Calculated properties

formula  case  functional  remark  result
gaseous Rh(hfac)(cod)  name: (1,5-cyclooctadiene)(hexafluoroacetylacetonato)rhodium  G0W0@ωB97X-D3(BJ)//ωB97X-D3(BJ)  not checked against measurements  ionisation energy of occupied level 25, counted from the highest, degenerate levels grouped 16.0 eV; ionisation energy of occupied level 26, counted from the highest, degenerate levels grouped 16.1 eV; ionisation energy of occupied level 27, counted from the highest, degenerate levels grouped 16.8 eV; ionisation energy of occupied level 28, counted from the highest, degenerate levels grouped 16.9 eV; ionisation energy of occupied level 29, counted from the highest, degenerate levels grouped 17.0 eV; ionisation energy of occupied level 30, counted from the highest, degenerate levels grouped 17.6 eV
gaseous Mo(NtBu)(NMe2)2  name: (tert-butylimido)bis(dimethylamido)molybdenum  G0W0@ωB97X-D3(BJ)//ωB97X-D3(BJ)  not checked against measurements; a ground state's spin is unsure  ionisation energy of occupied level 25, counted from the highest, degenerate levels grouped 27.2 eV
gaseous W(CO)4(py)  name: tetracarbonyl(pyridine)tungsten  G0W0@ωB97X-D3(BJ)//ωB97X-D3(BJ)  not checked against measurements  ionisation energy of occupied level 25, counted from the highest, degenerate levels grouped 26.5 eV; ionisation energy of occupied level 26, counted from the highest, degenerate levels grouped 30.4 eV; ionisation energy of occupied level 27, counted from the highest, degenerate levels grouped 32.7 eV; ionisation energy of occupied level 28, counted from the highest, degenerate levels grouped 33.7 eV
gaseous Zr(MeCp)Me(OMe)  name: methoxo(methyl)(methylcyclopentadienyl)zirconium  G0W0@ωB97X-D3(BJ)//ωB97X-D3(BJ)  not checked against measurements  ionisation energy of occupied level 25, counted from the highest, degenerate levels grouped 35.3 eV; ionisation energy of occupied level 26, counted from the highest, degenerate levels grouped 36.1 eV
gaseous SiF2(OiPr)  name: difluoro(isopropoxo)silicon  G0W0@ωB97X-D3(BJ)//ωB97X-D3(BJ)  not checked against measurements  ionisation energy of occupied level 25, counted from the highest, degenerate levels grouped 37.8 eV